First-principles data

According to harmonic transition-state theory on r²SCAN+rVV10//rev-vdW-DF2, TiI* → Ti* + I* on the Si,Ti-terminated (0001) face of Ti5Si3 (remark: the same calculation in rev-vdW-DF2 missed its lab check on barriers; run without spin, with rev-vdW-DF2's change with spin added; the saddle has no imaginary mode on a rigid slab) has a 200 °C forward rate constant, log10(k/s⁻¹) of 11.0, a 300 °C forward rate constant, log10(k/s⁻¹) of 11.2 and a 400 °C forward rate constant, log10(k/s⁻¹) of 11.4.

At the harmonic transition-state theory on optB88-vdW//rev-vdW-DF2 level, the reaction Ru(chd)(CO)3* → Ru(cyclo[CH2CHCHCHCHCH])(CO)3* + H* on Ru(0001) precovered with 7.5 O per nm² (1.59 nm² cell, chd: 1,3-cyclohexadiene) (remark: the same calculation in rev-vdW-DF2 missed its lab check on clean surfaces' barriers; may be too fast, as any rise to the separated fragments isn't counted) shows a 200 °C forward rate constant, log10(k/s⁻¹) of 3.3, a 300 °C forward rate constant, log10(k/s⁻¹) of 5.3, a 400 °C forward rate constant, log10(k/s⁻¹) of 6.7 and a decadic logarithm of the reactive sticking coefficient at 300 °C in the absence of blocking by the layer of 0.0.

At the harmonic transition-state theory on optB88-vdW//rev-vdW-DF2 level, the reaction N2H4* + Cl* → NH2NH* + HCl* on the Mo(110) surface (remark: the same calculation in rev-vdW-DF2 missed its lab check on barriers; only an estimate, as no saddle converged) shows a log10 k_fwd (s⁻¹ per site, unit coverages) at 200 °C of -6.1, a log10 k_fwd (s⁻¹ per site, unit coverages) at 300 °C of -2.5, a log10 k_fwd (s⁻¹ per site, unit coverages) at 400 °C of 0.0 and a log10 of the site-normalized backward rate constant in s⁻¹ at unit coverages, 300 °C of 5.8.

According to harmonic transition-state theory on r²SCAN+rVV10//rev-vdW-DF2, the splitting of SiF3CH3* into CH3* and SiF3* on the tetragonal MoSi2(112) surface with silicon as the outermost layer (remark: the same calculation in rev-vdW-DF2 missed its lab check on barriers) has a 200 °C forward rate constant, log10(k/s⁻¹) of -5.9, a 300 °C forward rate constant, log10(k/s⁻¹) of -2.8, a 400 °C forward rate constant, log10(k/s⁻¹) of -0.7, a log10 of the site-normalized backward rate constant in s⁻¹ at unit coverages, 300 °C of -10.5 and a log10 of the probability of reaction per surface impingement from the gas at 300 °C of -15.7.